At the PBEsol level, RuCuAl in #216 shows a density of 7.226 g/cm^3, a mean NN distance of 2.427 angstrom, a cell parameter a of 5.605 angstrom and an average distance from the Ru site to its 4 nearest neighbors of 2.427 angstrom.

At the PBE level, CdZnSnO4 in #51 shows a conduction-band effective mass of 0.14 m_0.

At the PBE level, Sc2InGaN4 in Pmm2 shows a theoretical band-gap energy of 1.57 eV.

According to PBEsol, ScBiFe2O6 in R3 has a cell parameter a of 5.277 angstrom, a lattice parameter c of 13.60 angstrom, a density of 7.014 g/cm^3 and a mean NN distance of 1.983 angstrom.

According to r2SCAN, a two-dimensional structure of VTe2 has a conduction band minimum below the vacuum level of 4.99 eV.

At the PBE+D3 level, GaAl11 in Amm2 shows an average DOS within approximately ±0.4 eV of the Fermi level of 0.388 states/eV per atom.

At the MACE-MPA-0 (machine-learned potential) level, FeGe2SeTe2 in #156 (remark: not the ground state) shows a ΔH_f of 0.00 eV per atom.

According to rev-vdW-DF2, GaVC2 in Cm has a theoretical lowest direct bandgap of 0.665 eV.